{"formula": "HfNi2Si2 (hafnium nickel silicide)", "sg": "I4/mmm", "case": "Ta-for-Hf substitution, 1 in 9", "xc": "r2SCAN meta-GGA", "near-Fermi-level density of states (DOS, window half-width ≈ 0.4 eV) [states/eV per atom]": 0.506}
{"formula": "MnCo3B2", "sg": "Fmm2", "case": "(110) surface, 5.4 Å film", "xc": "HSE03", "calculated E_gap [eV]": 0.00}
{"formula": "Hf3NbCN2", "sg": "Imm2", "case": "(100) surface, 11.1 Å film", "xc": "HSE06 hybrid DFT", "calculated E_gap [eV]": 0.00}
{"formula": "B3 Co6 Ge2 Hf3 Si1", "sg": "Fmm2", "xc": "DFT (PBEsol)", "remark": "doubtful: it relaxed to a cell whose proportions differ from the given one's by over 8%", "near-Fermi-level density of states (DOS, window half-width ≈ 0.4 eV) [states/eV per atom]": 0.524, "ΔH_mix relative to HfCo2BSi (I4mm) and HfCo2BGe (I4mm) [meV/atom]": 2.599}